Simulation summary

SiGe (space group P3m1), uniaxial strain ∥ [0001]: -1%; PET-OMAD-S (machine-learned potential); E(ε) − E(0): 0.865 meV per atom; uniaxial stress σ (positive in tension): -1.336 GPa
CrNbS4 (space group Cmmm), spins alternating (010) planes; PBEsol; net spin moment: 0.00 μB per atom
Zn2TiGeO6 (space group R3); MACE-MPA-0 (machine-learned potential); lowest optical phonon frequency at Γ (imaginary shown as negative): 120.3 cm-1
Ge2Si (space group Imm2); LDA; hole conductivity effective mass (directional harmonic mean): 0.133 m₀
γ-gallium selenide (space group R3m); r²SCAN+D3(BJ) (remark: without LO-TO splitting); top zone-centre optical mode: 314 cm-1 [experiment: highest zone-centre phonon = 307.4 cm⁻¹ (γ, single crystal, 298 K, A1 mode, Raman scattering)]
GaAlN2 (space group P3m1), -0.75% (11-20) biaxial strain; LDA; hole conductivity effective mass (directional harmonic mean): 0.732 m₀; E(ε) − E(0): 1.553 meV per atom; mean biaxial stress (tension positive): -3.121 GPa
cubic perovskite SrNbO3 (space group Pm-3m); LDA; density of states within about 0.2 eV of the Fermi energy: 0.239 states/eV per atom
HfSnSSe3, two-dimensional (2D) nanosheet; HSE06 (remark: doubtful: the run may have ended in a false, metastable or unconverged electronic or spin state); calculated Eg: 0.00 eV
Ag2PbBiI (space group P3m1); r²SCAN+rVV10; volume: 30.8 Å3/atom
CoAgCu (space group P3m1); optB88-vdW; volume: 13.7 Å3/atom
Ba3HfSn2O9 (space group P4/mmm); MACE-MPA-0 (machine-learned potential); formation energy per atom: -2.73 eV/atom
SnSi2 (space group P-3m1), keeping the GeSi2 lattice; PET-OMAD-S (machine-learned potential); bulk modulus: 128 GPa
LiIrAu (space group Imma), -3.6% uniaxial strain along [100], other dimensions held; BLYP; density of states within about 0.2 eV of the Fermi energy: 0.342 states/eV per atom
cubic strontium titanate (space group Pm-3m), 3 GPa; PBEsol; lattice parameter a: 3.876 Å; ρ_calc: 5.234 g/cm³; average nearest-neighbor distance ⟨dNN⟩: 2.098 Å; minimum first-shell coordination distance d_min of Ti: 1.938 Å; distance from Ti to its farthest first-shell neighbor: 1.938 Å; volume change: -1.550 % [experiment: SrTiO3 (Pm-3m) at ambient pressure: a = 3.905 Å, density = 5.12 g/cm³ (293 K)]
MgGeN2 (space group Ima2); PET-OMat-S (machine-learned potential); volume: 13.8 Å3/atom
NbWS2Se2, two-dimensional (2D) nanosheet; rSCAN; E_vac − EF: 5.84 eV